the gas-phase reaction SiCl3(NMe2) → SiHCl3 + MeN=CH2 / transition-state theory on CCSD(T)//PBE0-D3(BJ) (remark: not checked against measurements) / log10 of the high-pressure-limit unimolecular rate constant k∞ in s⁻¹ at 200 °C: -22.8 / log10 of the high-pressure-limit unimolecular rate constant k∞ in s⁻¹ at 300 °C: -16.6 / log10 of the high-pressure-limit unimolecular rate constant k∞ in s⁻¹ at 400 °C: -12.2
Al0.25Ga0.75N/Si3N4 heterostructure formed on the polar surfaces of Al0.25Ga0.75N, N atom (bonded to 1 H at 1.04 Å, 2 Si at 1.78 to 1.89 Å and 1 Ga at 2.19 Å; 3.2 Å from the defect's centre; 1.5 Å into the amorphous Si3N4 from the interface at the metal face (0001) of Al0.25Ga0.75N) at interstitial H (charge +1; 1.5 Å into the amorphous Si3N4 from the interface at the metal face (0001) of Al0.25Ga0.75N) in a stack / DFT-HSE06 (remark: one small model of the interface) / N IAO charge (ground state): -0.91 e
L12 AuCu3 / DFT-PBEsol / cell parameter a: 3.7131 Å [experimental value: a = 3.749 Å (AuCu3 I, single crystal, 298 K, X-ray diffraction)]
scission of surface-bound CHCN into surface-bound CH and CN on Mo(110) / RPBE//rev-vdW-DF2 / activation barrier relative to the adsorbed reactant: 0.44 eV
gas-phase dissociation WCp(NO)⁻ → WCp + NO⁻ / ωB97M-V//ωB97X-D3(BJ) (remark: not checked against measurements; a ground state's spin is unsure; a structure keeps a stray imaginary mode) / D(0 K): 4.92 eV
Si2* → 2 Si* on Al/Ir-terminated IrAl(110) / optB88-vdW//rev-vdW-DF2 (remark: not checked against measurements) / ΔEr (each adsorbed species calculated separately): -0.77 eV
single gas-phase pair of neutral Ar and Co atoms, lowest electronic state found, the interaction energy over the bare nuclei's repulsion / scalar-relativistic r2SCAN (remark: not checked against measurements) / V(r)/[Z₁Z₂e²/(4πε₀r)] at a separation of 0.2 Å: 0.263 / V(r)/[Z₁Z₂e²/(4πε₀r)] at a separation of 0.25 Å: 0.206 / V(r)/[Z₁Z₂e²/(4πε₀r)] at a separation of 0.3 Å: 0.160 / V(r)/[Z₁Z₂e²/(4πε₀r)] at a separation of 0.35 Å: 0.125 / V(r)/[Z₁Z₂e²/(4πε₀r)] at a separation of 0.4 Å: 0.0995 / V(r)/[Z₁Z₂e²/(4πε₀r)] at a separation of 0.45 Å: 0.0807
a-In–Ga–Zn–O with cation ratio In:Ga:Zn = 2:1:1, O atom (bonded to 3 In; 3.68 Å from the defect) at interstitial H (charge +1; as a hydroxyl; nearest metals Ga at 2.5 Å, In at 2.6 Å, In at 2.6 Å, Zn at 2.8 Å and In at 2.9 Å) / LAK on r2SCAN geometries (remark: such values missed their lab check; a learned potential made the glass; the sign means little, as η is near 1) / C_Q (e²qQ/h) of ¹⁷O: -1.78 MHz